lithium orthoantimonate in P-43n by WC -> calculated bandgap 2.35 eV